DFT results

According to HSE06, a neutral carbon interstitial defect (Cᵢ) in NbIrCo₄ (space group F-43m) (24-atom cell, μ_i = μ_i(pure element)) (remark: doubtful: it includes the strain energy of another functional's geometry) has a defect formation enthalpy ΔH_f of 1.37 eV. According to r2SCAN+SOC, neutral antisite thallium on the silver sublattice (Tl_Ag) in PdAgTl₂Cl₆ (space group Fm-3m) (40-atom cell, μ_i = μ_i(pure element)) (remark: doubtful: it includes the strain energy of another functional's geometry) has a defect formation enthalpy ΔH_f of -0.35 eV. At the r²SCAN level, a neutral lithium interstitial defect (Liᵢ) in Pb₄S₂SeTe (space group P-1) (32-atom cell, μ_i = μ_i(pure element)) shows a defect formation enthalpy ΔH_f of -0.30 eV. At the GGA-PBEsol level, a neutral lead vacancy (V_Pb) (site 2 of 4) in Pb₇S₅Se₂ (space group P-1) (28-atom cell, μ_i = μ_i(pure element)) (remark: doubtful) shows a defect formation enthalpy ΔH_f of 2.09 eV. According to r2SCAN+SOC, a neutral In-on-Zr antisite in ZrAg2In (space group P4mm) (32-atom cell, from the pure elements) (remark: doubtful: it includes the strain energy of another functional's geometry) has a defect formation enthalpy ΔH_f of 0.04 eV. According to HSE06, a neutral tantalum vacancy (V_Ta) in NaSrTa₂O₆ (space group Cmmm) (30-atom cell, μ_i = μ_i(pure element)) (remark: doubtful: it includes the strain energy of another functional's geometry) has a defect formation enthalpy ΔH_f of 9.87 eV. According to GGA-PBEsol, a neutral scandium vacancy (V_Sc) (next to 2 Al, 4 In and 6 Sc) in Sc₅In₂Al (space group I4/mmm) (32-atom cell, μ_i = μ_i(pure element)) has a defect formation enthalpy ΔH_f of 1.58 eV. According to HSE06, a neutral oxygen vacancy (V_O) (site 1 of 8) in Mg₃Ga₂GeO₈ (space group Cm) (28-atom cell, μ_i = μ_i(pure element)) has a defect formation enthalpy ΔH_f of 4.54 eV. According to r2SCAN+SOC, a neutral silver vacancy (V_Ag) (next to 4 Ag and 8 Au) in Au₇Ag₅ (space group C2/m) (36-atom cell, Au-rich growth conditions) (remark: doubtful: it includes the strain energy of another functional's geometry) has a defect formation enthalpy ΔH_f of 0.66 eV. At the LAK level, neutral antisite gallium on the aluminum sublattice (Ga_Al) (site 1 of 3) in In₂Ga₂Al₃N₇ (space group Cm) (28-atom cell, μ_i = μ_i(pure element)) (remark: doubtful: it includes the strain energy of another functional's geometry) shows a defect formation enthalpy ΔH_f of 1.95 eV. At the r2SCAN+rVV10 level, a neutral lithium interstitial defect (Liᵢ) in TaNbW₂S₈ (space group P3m1) (36-atom cell, μ_i = μ_i(pure element)) shows a defect formation enthalpy ΔH_f of -1.19 eV. According to AM05, a neutral hydrogen interstitial defect (Hᵢ) in ZnAs₂ (space group I4₁22) (24-atom cell, Zn-rich growth conditions) (remark: doubtful: it includes the strain energy of another functional's geometry) has a defect formation enthalpy ΔH_f of 0.92 eV. At the r²SCAN level, a neutral Pt-on-Ru antisite in RuCo2PtAl4 (space group Cmmm) (32-atom cell, from the pure elements) shows a defect formation enthalpy ΔH_f of -0.90 eV. At the HSE06 level, neutral antisite iron on the manganese sublattice (Fe_Mn) in MnFeB₂ (space group Amm2) (24-atom cell, μ_i = μ_i(pure element)) (remark: doubtful: it includes the strain energy of another functional's geometry) shows a defect formation enthalpy ΔH_f of 0.03 eV. At the PET-OMat-S (machine-learned potential) level, a neutral tungsten vacancy (V_W) in WMo₇ (space group R-3m) (32-atom cell, Mo-rich growth conditions) shows a defect formation enthalpy ΔH_f of 3.01 eV. At the GGA-PBEsol level, the neutral tellurium self-interstitial (Teᵢ) in InGeGaTe₃ (space group P3m1) (24-atom cell, μ_i = μ_i(pure element)) (remark: doubtful) shows a defect formation enthalpy ΔH_f of 2.46 eV.